With PET-MAD-S 1.6 (machine-learned potential), we obtain for ordered Sr₀.₅Ca₀.₅Cu [No. 225] a volume of 24.2 Å³/atom.